First-principles data

When LuLaCl2Br4 in C2 is calculated with HSE06+D3, the mean distance d_avg of the 6 nearest atoms from the La site is 2.893 Å.

We ran HSE06 on BiLaO3 in C2/m and found that its mean distance d_avg of the 6 nearest atoms from the La site is 2.416 Å.